Computed values

| Formula | Space group | System | Functional | Remark | Result |
|---|---|---|---|---|---|
| amorphous In-Zn oxide (In:Zn = 5:1) | - | In atom (bonded to 5 O and 1 H; to 5 O without the defect; 2.02 Å from the defect) at an O vacancy holding one H (charge -1; as H on metal; the missing O was bonded to 3 In; nearest metals In at 1.7 Å, In at 2.0 Å, In at 2.3 Å, In at 2.9 Å and Zn at 3.4 Å) | HSE06 on r2SCAN geometries | such values missed their lab check, which had only other elements; a learned potential made the glass; the structure isn't a minimum in HSE06; it may ionize in a larger cell; metals trap two of the electrons, and in HSE06 such forms are almost never as stable as charge +1 | ¹¹⁵In NMR quadrupolar coupling parameter C_Q -142 MHz |
| a-InGaZnO (In:Ga:Zn = 1:3:2) | - | metal with a share of the trapped electrons at an O vacancy holding one H (charge -1; with two electrons trapped on metals) | LAK on r2SCAN geometries | such values missed their lab check, which had only other elements; a learned potential made the glass; some sites may ionize in a larger cell; some sites include a lasting rearrangement of the glass; most sites are probably less stable than at charge +1 | ¹¹⁵In C_Q magnitude (mean of 13 In sites) 341 MHz; magnitude of the ¹¹⁵In NQCC C_Q, lowest of 13 In-occupied sites 164 MHz; largest absolute ¹¹⁵In quadrupole coupling constant C_Q among 13 sites where the atom is In 520 MHz; 1σ dispersion in the magnitude of C_Q (e²qQ/h) for ¹¹⁵In over 13 indium sites 105 MHz; mean magnitude of the ¹¹⁵In quadrupolar coupling constant C_Q over the 5 sites coordinated by 3 O 398 MHz; mean magnitude of the ¹¹⁵In quadrupolar coupling constant C_Q over the 8 sites coordinated by 4 O 306 MHz |
| Al₃Ir | P6₃/mmc, No. 194 | suspended 0.98 nm diameter [0001]-oriented nanowire, 38 atoms/cell, cell formula Al₂₈Ir₁₀ | DFT (r2SCAN) | partly reconstructed from the ideal cut; magnetic here, unlike the bulk, perhaps spuriously; another spin state competes | largest atomic moment, m_max 0.08 μB; minimum local magnetic moment (negative if antiparallel to the largest) 0.00 μB; signed sum of atomic magnetic moments in the 38-atom cell 0.36 μB |
| reaction Ir(acac)(CO)2* → Ir(CH3C(O)CC(CH3)O)(CO)2* + H* on Ir(211) precovered with 5.5 H per nm² | - | 1.82 nm² cell, acac: acetylacetonate | harmonic transition-state theory on r2SCAN+rVV10//rev-vdW-DF2 | the same calculation in rev-vdW-DF2 missed its lab check on clean surfaces' barriers; the barrier may be far too high, as the path may not begin at the reactant's lowest pose; may be too fast, as any rise to the separated fragments isn't counted | base-10 logarithm of the reaction probability per incident gas molecule at 300 °C, if not blocked by the layer 0.0 |
| β-phase Si₃N₄ (0001) surface with areal densities of 6.0 NH₂/nm² and 6.0 NH/nm² | - | band of the wag of BH2 bonded to B and N (mixed with the twist of BH2 bonded to B and N; the higher in wavenumber of 2 such; one mode per cell) at the reacting site after the step N-H* + B2H6 → N-B2H5* + H2, 1.5 nm² surface cell | DFT (PBEsol) | not checked against measurements; the product may have lower forms; rough, from few k-points | per-cell infrared absorption intensity summed over x and y in the surface plane 44 km/mol |
| gaseous SnMe3(OiPr) | - | name: isopropoxotrimethyltin | binary-encounter-Bethe (BEB) theory on Hartree-Fock orbitals with an ωB97M-V threshold | this method missed its lab check | peak value of the total electron ionisation cross-section Q_ion 22.0 Å² |
| perovskite BaZrO₃ with 1 Al and 1 Ta both substituting for Zr per 8 formula units | - | lowest arrangement found, stress-free, space group Pm-3m | r2SCAN+rVV10 | not checked against measurements | normalized projection of the VBM onto O atoms 0.98; normalized projection of the CBM onto Zr atoms 0.56; normalized projection of the CBM onto Ta atoms 0.35; normalized projection of the CBM onto O atoms 0.05 |
| clean MgO(100) | - | recoil ejection of O from the surface, one trajectory, outermost O atom with 5 O-Mg bonds to the surface given 13.41 eV at 50° from the outward surface normal, random unshadowed azimuth, cell area 1.41 nm², T = 0 K | r2SCAN molecular dynamics | - | elevation of O relative to its starting height at an elapsed time of 6.56 fs 0.53 Å; elevation of O relative to its starting height at an elapsed time of 13.24 fs 1.05 Å; elevation of O relative to its starting height at an elapsed time of 19.88 fs 1.56 Å; elevation of O relative to its starting height at an elapsed time of 26.22 fs 2.01 Å; elevation of O relative to its starting height at an elapsed time of 34.51 fs 2.52 Å; elevation of O relative to its starting height at an elapsed time of 43.84 fs 3.02 Å |